formula & theory & reaction enthalpy for bond cleavage at 298 K [kJ/mol] & Gibbs free energy of reaction at 298 K and 1 bar [kJ/mol] & Gibbs free energy of reaction at 500 K and 1 bar [kJ/mol] & Gibbs free energy of reaction at 700 K and 1 bar [kJ/mol] \\
\hline
gas-phase reaction GeF2Cl2 → GeFCl2 + F & ωB97M-V//PBE0-D3(BJ) & 500.1 & 455 & 424 & 393 \\